Q: What does CCSD(T)//ωB97X-D3(BJ) give for the Mo(O)H + Cl⁻ channel of DEA to gaseous Mo(O)HCl (remark: not checked against measurements; some of this molecule's thresholds have a large triples correction)?
A: The thermochemical threshold Eth(0 K) is 1.16 eV.

Task: estimate the ωB97M-V//ωB97X-D3(BJ) result for the gas-phase dissociative ionization e⁻ + CHClI → CHI + Cl⁺ + 2 e⁻ (remark: not checked against measurements; a ground state's spin is unsure).
Answer: thermochemical threshold Eth(0 K) 16.72 eV

Q: What does ωB97M-V//ωB97X-D3(BJ) give for the gas-phase dissociative ionization e⁻ + SnMe(NH2)3 → Sn(NH2)3 + CH3⁺ + 2 e⁻ (remark: not checked against measurements)?
A: The thermochemical threshold Eth(0 K) is 12.55 eV.

Task: estimate the CCSD(T)//ωB97X-D3(BJ) result for the gas-phase DEA channel AsH2(NCO) + e⁻ → AsH2⁻ + NCO (remark: not checked against measurements).
Answer: thermochemical threshold Eth(0 K) 1.95 eV

Q: What does CCSD(T)//ωB97X-D3(BJ) give for the gas-phase dissociative electron attachment e⁻ + Ge2H6 → GeH2(GeH3) + H⁻ (remark: not checked against measurements)?
A: The thermochemical threshold Eth(0 K) is 2.79 eV.

Task: estimate the ωB97M-V//ωB97X-D3(BJ) result for the formation of the loosely bound complex NCl2⁻ and a free Cl atom by DEA to NCl3 in the gas phase (remark: not checked against measurements).
Answer: thermochemical threshold Eth(0 K) -0.62 eV

Q: What does ωB97M-V//ωB97X-D3(BJ) give for the gas-phase ion-pair formation e⁻ + SeHCl → SeH⁺ + Cl⁻ + e⁻ (remark: not checked against measurements)?
A: The thermochemical threshold Eth(0 K) is 8.68 eV.

Task: estimate the PBE0-D3(BJ)//ωB97X-D3(BJ) result for the gas-phase dissociative ionization e⁻ + BCl2(OEt) → BCl2⁺ + OEt + 2 e⁻ (remark: not checked against measurements; a structure keeps a stray imaginary mode).
Answer: thermochemical threshold Eth(0 K) 13.01 eV